Simulation summary

Task: estimate the DFT (r2SCAN) result for Al3 Cu1 La1 in I4mm, No. 107.
Answer: single-crystal elastic constant C11 159 GPa, single-crystal elastic constant C12 34.8 GPa, single-crystal elastic constant C13 63.4 GPa, single-crystal elastic constant C33 132 GPa, single-crystal elastic constant C44 71.0 GPa and single-crystal elastic constant C66 61.0 GPa

Q: What does r2SCAN+rVV10 give for O1 Te1 V1 in Pmmn, No. 59?
A: The G-modulus is 28.3 GPa, the E is 72.2 GPa, the transverse contraction ratio is 0.28, the ρ is 6.14 g/cc, the bulk modulus of elasticity is 38.0 GPa and the A_U is 3.7.

Task: estimate the r2SCAN+rVV10 result for Np1 Pu1 Rb2 Se4 in P2/m, No. 10.
Answer: average Bader charge of Rb 0.79 e, average Bader charge of Np 1.81 e, average Bader charge of Pu 1.73 e and average Bader charge of Se -1.28 e

Task: estimate the DFT (r2SCAN) result for Bi1 Nb1 O8 Sc2 in Cmmm, No. 65.
Answer: electric field gradient V_zz at Bi -33.9 ×10²¹ V/m², electric field gradient asymmetry η at the bismuth nucleus 0.59, absolute value of eQV_zz/h at the bismuth nucleus 346 MHz, highest zero-field quadrupole resonance frequency of the Bi nuclei 56.0 MHz, electric field gradient V_zz at Sc -2.35 ×10²¹ V/m² and electric field gradient asymmetry η at the scandium nucleus 0.14